intact Si–Si bond near the interface between SiO2 and relaxed Si0.25Ge0.75(001), 0.7 Å into the Si0.25Ge0.75 from interface 2, total charge 0, reaction: Si-Si + HF → Si-F + H-Si by DFT (r2SCAN) (remark: one path at one site in one model; an end point may not be fully relaxed; not checked against measurements) → activation energy of the forward reaction 1.64 eV, ETS − EFS 1.76 eV, energy difference between final and initial states, E_f − Ei -0.12 eV
O vacancy near the o-HfO2(100)/a-SiO2 interface, 1.8 Å into the orthorhombic HfO2 from interface 2, total charge +1, reaction: H in the O vacancy → the vacancy + H on a nearby anion by HISS (remark: one path at one site in one model; not checked against measurements) → activation energy of the forward reaction 2.59 eV, ETS − EFS 1.12 eV, energy difference between final and initial states, E_f − Ei 1.47 eV
oxygen vacancy near the Al2SiO5/GaN(0001) interface, 2.4 Å into the amorphous Al2SiO5 from interface 1, the Ga face, (0001), of GaN against Al2SiO5, total charge +1, reaction: among the atoms of Si-H-Si, a step that breaks O-Al, O-Si, O-Al and Si-H and forms O-H, Al-O and Si-Si by hybrid DFT (HSE06) (remark: one path at one site in one model; a more direct path may be much lower; not checked against measurements) → activation energy of the forward reaction 2.83 eV
single O vacancy near where Al2O3 meets the In-terminated (001) face of InAs, 0.4 Å into the amorphous Al2O3 from interface 1, the upper cation-terminated (001) face of InAs against Al2O3, total charge 0, reaction: the O vacancy + H2 → 2 H on its cations by hybrid DFT (HSE06) (remark: one path at one site in one model; the H2 is bound to the site; an end point may not be fully relaxed; may include a change elsewhere in the stack; the reactants have a lower arrangement; not checked against measurements) → activation energy of the forward reaction 0.15 eV, energy difference between final and initial states, E_f − Ei -0.82 eV
an As dangling bond (backed by one Al, one Ga and one In) near the interface of Al2O3 on As-terminated In0.5Ga0.5As(001), 1.1 Å into the In0.5Ga0.5As from interface 1, the upper As-terminated (001) face of In0.5Ga0.5As against Al2O3, total charge 0, reaction: among the atoms of As-H + HF, a step that breaks As-H, Al-O and F-H and forms As-As, O-Al, O-Al, Al-O, Al-O and H-H by RPBE (remark: one path at one site in one model; a more direct path may be much lower; an end point may not be fully relaxed; may include a change elsewhere in the stack; no saddle lies above both ends; not checked against measurements) → activation energy of the forward reaction 0.00 eV, ETS − EFS 1.61 eV
ordinary near-interface O atom in the SiO2/Si(110) system, 0.6 Å into the amorphous SiO2 from interface 2, total charge +1, reaction: H in a bond of the channel → H on the interface's O by hybrid DFT (HSE06) (remark: one path at one site in one model; may include a change elsewhere in the stack; not checked against measurements) → activation energy of the forward reaction 1.36 eV, ETS − EFS 1.28 eV, energy difference between final and initial states, E_f − Ei 0.08 eV
regular Si–O bond near the SiO2/4H-SiC interface on the polar faces, 1.7 Å into the amorphous SiO2 from interface 1, the Si face, (0001), of 4H-SiC against SiO2, total charge 0, reaction: among the atoms of Si-O + HF, a step that breaks F-H and forms Si-F and O-H by r2SCAN+rVV10 (remark: one path at one site in one model; a more direct path may be much lower; not checked against measurements) → activation energy of the forward reaction 1.08 eV, ETS − EFS 0.18 eV
a regular O atom near the interface of amorphous SiO2 on rutile SnO2(101), 5.8 Å into the amorphous SiO2 from interface 1, total charge +1, reaction: O-H → H on another O, sought towards the channel's middle by HISS (remark: one path at one site in one model; not checked against measurements) → activation energy of the forward reaction 0.63 eV, ETS − EFS 1.13 eV, energy difference between final and initial states, E_f − Ei -0.50 eV